Calculated properties

## InNiCo2 (No. 139)
PW91 results
density of states within about 0.2 eV of the Fermi level: 1.276 states/eV per atom
mean Fermi velocity: 2.259 10⁵ m/s
spin polarisation near the Fermi level: -72.60 %
largest spin moment on one atom: 1.361 μB

## ReTiS2Se2 (No. 187), (0001) biaxial strain, ε = -1.5%
LAK results
density of states within about 0.2 eV of the Fermi level: 0.466 states/eV per atom
spin polarisation near the Fermi level: 95.82 %

## Ti2Ni (No. 225)
WC results
density of states within about 0.2 eV of the Fermi level: 1.767 states/eV per atom

## SnHfSe2Te2 (No. 6), (100) biaxial strain, ε = -2.4%
r²SCAN+D3(BJ) results
density of states within about 0.2 eV of the Fermi level: 0.163 states/eV per atom
energy relative to the unstrained cell: 12.30 meV/atom
mean in-plane stress, positive in tension: -2.855 GPa

## ZrNbCrN3 (Imm2), -2.25% biaxial strain in the (001) plane, other dimensions held
PBEsol results
density of states within about 0.2 eV of the Fermi level: 0.447 states/eV per atom
spin polarisation near the Fermi level: 4.51 %
largest spin moment on one atom: 2.131 μB
energy relative to the unstrained cell: 23.61 meV/atom
mean in-plane stress, positive in tension: -16.67 GPa

## MoWCSi (No. 25)
MS2 results
density of states within about 0.2 eV of the Fermi level: 0.462 states/eV per atom
mean Fermi velocity: 3.832 10⁵ m/s

## W3Ta2CN4 (No. 187), (11-20) biaxial strain, ε = -2%
r2SCAN results
density of states within about 0.2 eV of the Fermi level: 0.381 states/eV per atom
mean in-plane stress, positive in tension: -16.25 GPa

## CoFeMn2 (No. 25)
r2SCAN results
remark: doubtful
density of states within about 0.2 eV of the Fermi level: 1.088 states/eV per atom
mean Fermi velocity: 2.832 10⁵ m/s

## InBSb2 (No. 115), +2% biaxial strain parallel to (001), zero out-of-plane strain
PBEsol results
density of states within about 0.2 eV of the Fermi level: 0.144 states/eV per atom

## SbVN2Cl2, nanosheet
LDA results
density of states within about 0.2 eV of the Fermi level: 0.371 states/eV per atom

## V2Nb2TaN5 (No. 160), at 6 GPa
PBE results
density of states within about 0.2 eV of the Fermi level: 0.624 states/eV per atom

## AlScGa2O6 (No. 123)
WC results
density of states within about 0.2 eV of the Fermi level: 0.610 states/eV per atom